When Mg2Ge3 (space group C2/m) is calculated with r2SCAN, the mean distance from the Ge site to its first shell of neighbours is 2.840 Å.
We ran PBEsol on GeSiO3 (space group #13) and found that its mean distance from the Ge site to its first shell of neighbours is 2.117 Å.
When CoAl2Ge2 (space group #12) is calculated with r2SCAN, the mean distance from the Ge site to its first shell of neighbours is 2.751 Å.